First-principles data

## tetragonal HgTa$_{2}$O$_{6}$ (P4$_{2}$/mnm, tetragonal)
vdW-DF2 results
mean electron mass: 0.99 electron masses

## orthorhombic AgSbTe$_{2}$ (Amm2, orthorhombic)
sX-LDA results
density of states within about 0.2 eV of the Fermi level: 0.297 states/eV per atom
mean Fermi velocity: 6.545 10⁵ m/s

## fluorite-type PtAl$_{2}$ (Fm$\bar{3}$m, cubic)
MACE-MPA-0 (machine-learned potential) results
shear modulus (Hill average): 36.96 GPa
Young's modulus (Hill average): 100.3 GPa
elastic constant C11: 152.6 GPa
elastic constant C12: 99.71 GPa
elastic constant C44: 46.23 GPa
Poisson's ratio (Hill average): 0.357

## monoclinic Cu$_{2}$HfSSe$_{2}$ (C2/m, monoclinic), +2.4% axial strain along [010] at fixed cross-section
MACE-MPA-0 (machine-learned potential) results
energy relative to the unstrained cell: 3.516 meV/atom
uniaxial stress, positive in tension: 2.224 GPa

## VMnCoNi (Pmmm)
LDA results
remark: without LO-TO splitting
top optical phonon: 306 cm⁻¹

## orthorhombic Y$_{2}$ScInN$_{4}$ (Cmmm, orthorhombic)
HSE06 results
volume: 13.3 Å³ per atom

## MgSiO$_{3}$ post-perovskite (Cmcm, orthorhombic), +2.4% axial strain along [100] at fixed cross-section
r²SCAN results
remark: doubtful
hole mass (harmonic mean over directions): 1.583 m_e

## ScCo3B2 (P6/mmm), +1.5% shear strain between [11-20] and [0001]
LDA results
density of states within about 0.2 eV of the Fermi level: 0.505 states/eV per atom
energy relative to the unstrained cell: 1.121 meV/atom
shear stress: 2.478 GPa

## trigonal RbZnInCl$_{6}$ (P312, trigonal)
optPBE-vdW results
volume: 29.8 Å³ per atom

## Pb4SnSe2Te3 (R-3m), +2.25% biaxial strain in the (0001) plane, other dimensions held
GGA-PBEsol results
remark: doubtful: the gap is so narrow that the bands may be inverted
mean electron mass: 0.14 electron masses

## Li12As2BiP (Imm2), -2.4% uniaxial strain along [010]
PET-OMAD-S (machine-learned potential) results
volume: 16.1 Å³ per atom

## rhombohedral KIrF$_{6}$ (R$\bar{3}$m, rhombohedral)
GGA-PBEsol results
net moment: 0.25 μB per atom

## rhombohedral Zr$_{3}$VC$_{3}$N (R3m, rhombohedral)
optB86b-vdW results
density of states within about 0.2 eV of the Fermi level: 0.235 states/eV per atom

## rhombohedral Ag$_{3}$AsO$_{4}$ (R3c, rhombohedral), uniaxial strain ε = -1% along [11$\bar{2}$0]
HSE06 results
remark: doubtful
energy relative to the unstrained cell: 0.219 meV/atom
uniaxial stress, positive in tension: -0.417 GPa

## triclinic C$_{14}$H$_{12}$N$_{2}$Se$_{4}$ (P$\bar{1}$, triclinic), under 2 GPa
LDA results
theoretical band gap: 0.32 eV

## orthorhombic SrPd$_{6}$Bi (Cmmm, orthorhombic)
GGA-PBEsol results
density of states within about 0.4 eV of the Fermi level: 0.486 states/eV per atom